Computed values

orthorhombic Ag$_3$Cd (Pnnm), biaxially strained by -1% in the (100) plane; PET-OMat-S (machine-learned potential); energy relative to the unstrained cell 1.156 meV/atom; mean in-plane stress, positive in tension -1.024 GPa
alpha-gallium, biaxially strained by +0.5% in the (100) plane; PBE (remark: doubtful: the k-mesh, or the interpolation on it, may be too coarse); energy relative to the unstrained cell 0.384 meV/atom; mean in-plane stress, positive in tension 0.468 GPa
Pb2HfTiO6 (P4/mmm); rSCAN (remark: doubtful); mean electron effective mass 0.82 electron masses
fluorite-type lanthanum dihydride; rev-vdW-DF2; density of states within about 0.2 eV of the Fermi level 0.292 states/eV per atom; mean Fermi velocity 5.498 10⁵ m/s